{"formula": "one nitrogen atom introduced into the amorphous Ta75Si25 structure", "case": "in one cell, at the highest saddle of the easiest endless path, with nearby atoms Ta 1.93, Ta 1.95, Ta 2.03, Ta 2.38 Å away", "xc": "r²SCAN", "remark": "a learned potential made the glass", "Bader charge of N [e]": -1.55, "rough partial volume of N [Å³]": 9.6, "largest displacement of a host atom (one of Ta) [Å]": 0.45}
{"formula": "the gas-phase ligand exchange GaF3 + SiH(CH3)3 → GaHF2 + SiF(CH3)3", "xc": "r2SCAN-D4//ωB97X-D3(BJ)", "remark": "not checked against measurements", "reaction enthalpy at 298 K [kJ/mol]": -102.2}
{"formula": "Al(N(CH3)2)3 adsorbed on Al/Sc-terminated Al3Sc(111) precovered with 15.3 Al per nm²", "case": "cell cross-section 2.03 nm^2", "xc": "rev-vdW-DF2", "remark": "the surface itself rearranges", "net Bader charge on the adsorbate [e]": -0.69, "work function change on adsorption [eV]": -0.59, "highest harmonic wavenumber of the adsorbate [cm-1]": 3032}
{"formula": "aqueous [Au(C2H6NO)(H2O)2]²⁺ ion", "case": "square planar, singlet, ligand bound by 1 alcohol O and 1 amine N; ligand, in any protonation state: ethanolamine", "xc": "B3LYP-D4/C-PCM with 12 explicit outer waters", "mean bond length from Au to the ligand's alcohol O [Å]": 1.974, "mean bond length from Au to the ligand's amine N [Å]": 2.025, "mean bond length from Au to water [Å]": 2.047, "number of hydrogen bonds donated to the outer waters": 6, "number of hydrogen bonds accepted from the outer waters": 1}
{"formula": "diffusion of the pair of substitutional Sb and a vacancy on Si sites along the coherent interface of C54 TiSi2(001) with O-terminated α-quartz SiO2(0001)", "case": "coincidence cell of 1:1 surface cells, in-plane misorientation 0.1°, SiO2 slab strained by -2.9% and -3.4%, a axis shortest and c axis longest", "xc": "RPBE", "remark": "the same calculation in r2SCAN missed its lab check; an idealized interface", "migration barrier (along [110]) [eV]": 2.23, "migration barrier (in the plane, perpendicular to [110]) [eV]": 2.23, "migration barrier in the easiest direction minus the bulk's [eV]": 1.33, "migration barrier in the easiest direction minus the bulk's, plus the segregation energy [eV]": -1.38}
{"formula": "gaseous Zr(SiMe3)(OMe)3", "case": "name: trimethoxo(trimethylsilyl)zirconium", "xc": "G0W0@ωB97X-D3(BJ)//ωB97X-D3(BJ)", "remark": "not checked against measurements", "binding energy of occupied level 13 (counted from the highest, with levels of like energy grouped) [eV]": 21.4, "binding energy of occupied level 14 (counted from the highest, with levels of like energy grouped) [eV]": 21.8, "binding energy of occupied level 15 (counted from the highest, with levels of like energy grouped) [eV]": 22.2, "binding energy of occupied level 16 (counted from the highest, with levels of like energy grouped) [eV]": 29.9, "binding energy of occupied level 17 (counted from the highest, with levels of like energy grouped) [eV]": 36.2, "binding energy of occupied level 18 (counted from the highest, with levels of like energy grouped) [eV]": 37.0}
{"formula": "O interstitial near the amorphous HfO2/amorphous InGa3Zn2O8 interface", "case": "1.0 Å deep in amorphous InGa3Zn2O8 measured from interface 2, +2 state with 1 Hf, 1 In and 2 O neighbours, -2 state with 2 Hf and 1 In neighbours", "xc": "TASK", "remark": "one site in one model; the defect moves or rebonds away from this site; not converged with the cell's size; the same calculation in HSE06 missed its lab check", "transition level above valence band of amorphous InGa3Zn2O8 (0/-2) [eV]": 1.31}
{"formula": "the reaction HCOOH* → HCOO* + H* on Ru(10-15) precovered with 2.4 Me-amd per nm²", "case": "1.69 nm² cell, Me-amd: N,N'-dimethylacetamidinate", "xc": "r2SCAN+rVV10//rev-vdW-DF2", "remark": "the same calculation in rev-vdW-DF2 missed its lab check on clean surfaces' barriers", "activation barrier from the adsorbed reactant [eV]": 0.22, "reverse activation barrier from the separately adsorbed products [eV]": 1.58}
{"formula": "Ta diffusion along the Σ11 symmetric tilt grain boundary of fcc Rh with boundary plane (113) and tilt axis [1-10]", "xc": "r²SCAN", "remark": "this method missed its lab check", "segregation energy from its most stable site in bulk Rh (negative if bound) [eV]": -0.02}
{"formula": "polar orthorhombic (Pca21) HfO2 with La on 6.25% of the cation sites and Nb on 6.25% of the cation sites", "case": "clamped to the polar phase's (001) plane at +2% biaxial strain, in its own lowest orientation, one quasi-random Hf28La2Nb2O64 cell", "xc": "r2SCAN+rVV10", "remark": "not checked against measurements", "shortest edge of the pseudocubic cell [Å]": 5.000, "middle edge of the pseudocubic cell [Å]": 5.160, "longest edge of the pseudocubic cell [Å]": 5.362}
{"formula": "La at an Ru site in a-Ru50Zr50", "case": "mean value over the sites sampled", "xc": "RPBE on r2SCAN geometries", "remark": "not checked against measurements; a learned potential made the glass; some hops differ from the host atom's; only 2 sites gave a value; sites were chosen for an easy hop of the host's atom", "binding energy to a neighbouring Ru vacancy (positive if they attract) [eV]": 0.53}
{"formula": "a-Al2O3-coated a-InGaZnO4", "case": "O atom (bonded to 1 H at 0.96 Å, 1 Zn at 2.01 Å and 2 In at 2.21 to 2.46 Å; bonded to the added H; 2.0 Å into the amorphous InGaZnO4 from the interface) at an O vacancy with added H (charge +3; 1.6 Å into the amorphous InGaZnO4 from the interface) in a stack", "xc": "PBEsol ΔSCF on HSE06 geometries", "remark": "atoms' shifts narrowly missed their lab check; one small model of the interface; includes a wider rearrangement of the stack; an unsure alignment; atoms move off their sites; the passivant doesn't stay bonded at the defect", "core-level O 1s binding-energy shift (relative to the same atom without the defect) [eV]": 2.95, "initial-state part of the O 1s shift (relative to the same atom without the defect) [eV]": 2.33, "final-state (screening) part of the O 1s shift (relative to the same atom without the defect) [eV]": 0.62}